DFT results

Within optB86b-vdW, Lu₂AsI₂ (R-3m, no. 166) is found to have an energy of formation of -1.40 eV per atom.

Within r²SCAN, with faces that a learned potential relaxed and DFT didn't, rutile NiF₂ is found to have a formation energy of a 5 nm particle, from slabs that a learned potential relaxed and DFT didn't of -2.177 eV per atom.

PrRhGe (P4/nmm, no. 129) was studied in r²SCAN (remark: 4f moments left out), where its net moment equals 0.07 μB per atom.

CaThN₂ (I4₁/amd, no. 141) was studied in HSE, where its calculated band gap equals 1.90 eV.